Calculated properties

Zn in place of one N atom 4.3 Å below the TiN(100) surface by rev-vdW-DF2 → Δz of Zn from the topmost clean-surface atoms (positive outward) -4.22 angstrom, distance of Zn from the ideal lattice position 0.08 angstrom, shortest d(Zn–Ti) 2.29 angstrom, Zn Bader charge -0.86 e, maximum host-atom displacement 0.30 angstrom